HSE06-D3(BJ)//r2SCAN+rVV10 with a CCSD(T) cluster correction gives the etch step (*O)3Si(CH3) + HF(g) + NH3(g) → (*O)2SiF(CH3) + *OH + NH3(g) (HF breaking the Si-O back bond, with NH3 as the proton's relay) on α-SiO2 (cristobalite) (101) with 4.9 surface Si-CH3 moieties per nm² (supercell cross-section 1.63 nm²) (remark: not checked against measurements; a better way to the gas may need less) a desorption energy of the gas-phase product of 0.13 eV.

HSE06-D3(BJ)//r2SCAN+rVV10 gives the ligand transfer F* + Htfac → tfac* + HF (tfac = trifluoroacetylacetonate), which hands tfac to a top Hf atom (originally bonded to 5 F and 3 O) on F-covered monoclinic HfO2(-111), 18.3 F atoms/nm² (1.31 nm^2 surface supercell) (remark: not checked against measurements; includes a rearrangement after desorption; the starting site has a lower form; the surface is metastable, as it has a lower form) a product desorption energy of -0.94 eV.

ωB97M-V//r2SCAN+rVV10 predicts that the etch step (*N)2(*NH)Si(NH2) + HF(g) + HF(g) → (*N)(*NH)SiF(NH2) + *NH + HF(g) (HF breaking the Si-N back bond (to *N), with a second HF as the proton's relay) on β-Si3N4(0001) with 6.0 NH2 and 6.0 NH per nm² (1.50 nm² cell) (remark: not checked against measurements; a better way to the gas may need less) has a product desorption energy of 0.33 eV.

ωB97M-V//r2SCAN+rVV10 predicts that the etch step (*Ge)2(*GeH)Ge(SH) + HF(g) + H2O(g) → (*Ge)(*GeH)GeF(SH) + *GeH + H2O(g) (HF breaking the Ge-Ge back bond, with H2O as the proton's relay) on SH,H-co-terminated Ge(100)-(2×1), one SH and one H per dimer, with same-side placement of every SH in the row (site Ge with starting Ge–S and Ge–Ge distances of 2.26 and 2.45, 2.46, 2.50 Å, cell 1.28 nm²) (remark: not checked against measurements; a better way to the gas may need less) has a product desorption energy of 0.51 eV.